Task: estimate the DFT (r2SCAN) result for LaZnC (space group C2/m) (remark: metallic, and in good metals electrons carry most of the heat).
Answer: Wiedemann–Franz estimate of the electron thermal conductivity in PBEsol at 300 K 11 W m-1 K-1, bulk modulus divided by modulus of rigidity 3.90, longitudinal wave velocity 3.84 km/s, S-wave velocity VS 1.68 km/s, average sound velocity 1.89 km/s, Debye temperature (ΘD) 207 K and minimum lattice thermal conductivity κ_min 0.54 W m-1 K-1

Q: What does DFT (r2SCAN) give for Al2MgSi2 (space group P-3m1) (remark: metallic, and in good metals electrons carry most of the heat)?
A: The electronic heat conductivity λe at 300 K by the Wiedemann–Franz–Lorenz law is 10 W m-1 K-1, the bulk modulus divided by modulus of rigidity is 1.76, the longitudinal wave velocity is 7.24 km/s, the S-wave velocity VS is 4.11 km/s, the average sound velocity is 4.57 km/s, the Debye temperature (ΘD) is 509 K and the minimum lattice thermal conductivity κ_min is 1.2 W m-1 K-1.